Computed values

Formula	Space group	Functional	Remark	Formation energy per atom [eV/atom]	measured
NbMoCr₂C₂	P4mm, no. 99	r²SCAN	-	-0.13	-
KInI3	R3	HSE06	-	-1.06	-
InGa₆P₇	R3, no. 146	rSCAN	doubtful: it includes the strain energy of another functional's geometry	-0.49	-
Y₃WHf₃N₈	R3̄m, no. 166	OFR2	doubtful: it includes the strain energy of another functional's geometry	-1.73	-
Sc₂FePt	P4/mmm, no. 123	mBEEF	doubtful: it includes the strain energy of another functional's geometry	-0.75	-
InGaAlTe₃	Cm, no. 8	r2SCAN+D3(BJ)	-	-0.43	-
Mn₂NbGe	Ama2, no. 40	r²SCAN	doubtful: a missing or small moment may come from starting with too little spin, or none	0.09	-
BaTiBi₃	P6₃/mmc, no. 194	r²SCAN	-	-0.54	-
calcium scandium oxide	Cmcm, no. 63	r²SCAN	-	-3.69	-
Ba₂Cu₃AgO₄	C2/m, no. 12	PBEsol+D3(BJ)	-	-1.36	-
TiCoSn	P6₃/mmc, no. 194	r²SCAN	-	-0.23	-
InSb₂S₄Cl	C2/m, no. 12	rev-vdW-DF2	-	-0.61	-
Zr4S3OH4Br4	R3m	SevenNet-l3i5+D3(BJ) (machine-learned potential)	-	-1.41	-
MgFe₄Rh₅	P4/mmm, no. 123	MACE-MPA-0 (machine-learned potential)	-	-0.15	-
HfTiTeS₂Se	P1, no. 1	LDA	doubtful: it includes the strain energy of another functional's geometry	-1.32	-
tin(IV) oxide	Pnma, no. 62	r²SCAN	-	-1.75	SnO2 (rutile, P42/mnm): formation enthalpy -138.8 kcal/mol